Computed values

chalcopyrite CuAlS2 in I-42d by AFQMC on the volume (against r²SCAN) → volume correction ΔV/V from AFQMC 0.7 %